First-principles data

When a free-standing 2D crystal of ZrTiSn$_2$S$_8$ (biaxially strained in plane by -1.5%) is calculated with DFT-PBE, the ionization energy is 6.36 eV. We ran DFT-PBEsol on a free-standing 2D crystal of indium(II) sulfide (uniaxial strain ε$_{xx}$ = +1.2%, x ∥ shortest lattice vector) and found that its ionization energy is 6.37 eV. We ran DFT-PBE on a free-standing 2D crystal of CdInAlSe$_4$ and found that its ionization energy is 4.97 eV. We ran DFT-PBE on a free-standing 2D crystal of MoSSe and found that its ionization energy is 5.58 eV. We ran DFT (LDA) on a sheet of Sn4SSeTe2 (remark: doubtful) and found that its ionization energy is 4.60 eV. When a free-standing 2D crystal of gallium monoselenide is calculated with r2SCAN+rVV10, the ionization energy is 6.14 eV. We ran DFT-PBEsol on a sheet of Ge2SSe (+4% uniaxial strain along a shortest lattice vector) and found that its ionization energy is 4.51 eV. We ran rev-vdW-DF2 on a free-standing 2D crystal of SnSc$_2$Se$_4$ (remark: doubtful) and found that its ionization energy is 6.14 eV. We ran DFT (LDA) on a free-standing 2D crystal of HfTiAs$_2$Br$_2$ (biaxially strained in plane by +2%) (remark: doubtful) and found that its ionization energy is 5.65 eV. When a free-standing 2D crystal of MnBi$_2$Te$_4$ (biaxially strained in plane by +1.6%) is calculated with PBE+U, the ionization energy is 4.98 eV. When a free-standing 2D crystal of SnSSe (-1.5% in-plane uniaxial strain perpendicular to the shortest lattice vector) is calculated with DFT-r2SCAN (remark: doubtful), the ionization energy is 6.57 eV. We ran DFT-HSE06 on a sheet of Bi2As2SeTe5 (on the lattice of Bi2Sb2SeTe5) (remark: doubtful) and found that its ionization energy is 5.38 eV. We ran DFT-PBEsol on a free-standing 2D crystal of W$_2$MoS$_6$ (+0.8% in-plane uniaxial strain perpendicular to the shortest lattice vector) and found that its ionization energy is 5.82 eV. When a free-standing 2D crystal of In$_3$AlGa$_2$Se$_6$ (biaxially strained in plane by +1.2%) is calculated with rVV10 (remark: doubtful), the ionization energy is 6.11 eV. When a free-standing 2D crystal of HfZrS$_2$Se$_2$ (biaxially strained in plane by -1%) is calculated with DFT-PBE, the ionization energy is 5.75 eV. We ran DFT-HSE06 on a free-standing 2D crystal of GeSb$_2$Se$_4$ (remark: doubtful) and found that its ionization energy is 5.03 eV. We ran SCAN on a free-standing 2D crystal of BiAsSe$_2$Te (remark: doubtful) and found that its ionization energy is 6.05 eV. We ran DFT-PBE on a free-standing 2D crystal of cobaltous bromide (biaxially strained in plane by -1.5%) and found that its ionization energy is 5.45 eV. When a sheet of MoSe2 (on the lattice of MoS2) is calculated with RPBE, the ionization energy is 5.14 eV. When a free-standing 2D crystal of Sb$_4$Ga$_2$Se$_6$Te$_3$ is calculated with DFT-PBEsol (remark: doubtful), the ionization energy is 4.81 eV. When a sheet of BiScSe2Te is calculated with DFT-PBE, the ionization energy is 5.92 eV. We ran PBE+D3(BJ) on a free-standing 2D crystal of dibismuth tritelluride (biaxially strained in plane by -1%) and found that its ionization energy is 5.35 eV. When a free-standing 2D crystal of In$_3$Ga$_5$Se$_8$ (biaxially strained in plane by -1%) is calculated with DFT-PBE, the ionization energy is 5.83 eV. When a sheet of PdSeO3 (-1.5% biaxial strain in its plane) is calculated with DFT-r2SCAN, the ionization energy is 5.44 eV. When a free-standing 2D crystal of gallium mononitride is calculated with HSE06@PBE, the ionization energy is 6.20 eV. When a free-standing 2D crystal of GST-124 (biaxially strained in plane by +2%) is calculated with DFT-r2SCAN (remark: doubtful), the ionization energy is 4.82 eV. When a free-standing 2D crystal of In$_4$Se$_3$S (biaxially strained in plane by +1%) is calculated with DFT-PBE (remark: doubtful), the ionization energy is 5.93 eV. We ran DFT (LDA) on a free-standing 2D crystal of germanium(II) selenide (biaxially strained in plane by +1.5%) and found that its ionization energy is 4.66 eV. We ran HSE06@PBE on a free-standing 2D crystal of Sn$_3$S$_4$Se$_2$ (remark: doubtful) and found that its ionization energy is 6.60 eV. When a 2D sheet of Bi1 Ge1 Sb1 Te4 is calculated with DFT-HSE06 (remark: doubtful), the ionization energy is 4.90 eV. When a sheet of MoWS4 (+4.5% uniaxial strain in its plane, at right angles to a shortest lattice vector) is calculated with HSEsol, the ionization energy is 6.22 eV. We ran DFT-r2SCAN on a sheet of Ga2SeS (remark: doubtful) and found that its ionization energy is 6.40 eV.